At the HSE06-D3(BJ)//r2SCAN+rVV10 with a CCSD(T) cluster correction level, the etch step (*Si)GeH2(OH) → *Si(OH) + GeH2(g) (GeH2 leaving) on H/Si(111) at a coverage of one H on every top-layer Si atom (simulation cell of 1.15 nm²) (remark: r2SCAN+rVV10 missed its lab check on barriers; the products lie above the transition state; the saddle covers only part of the step) shows an E_act of 1.36 eV and a ΔE_overall (maximum of later-state minus earlier-state energy, incl. desorption) of 1.59 eV.
According to r2SCAN+rVV10, the reaction O-AlMe2* + H → O-AlMe(CH2)* + H2 (hydrogen abstraction by a radical; following O-H* + AlMe3 → O-AlMe2* + CH4; the grafted Al is bonded to one O and one OH of the surface) on α-cristobalite SiO2(101) with 4.9 single silanols per nm² (1.63 nm² cell) (remark: not checked against measurements) has an Ea from the adsorbed state of 0.19 eV, a transition state energy with respect to the isolated reactants of 0.10 eV, an Ea,rev (from adsorbed products) of 0.44 eV and a ΔE‡_overall, largest rise from any state to a subsequent one, desorption step included of 0.19 eV.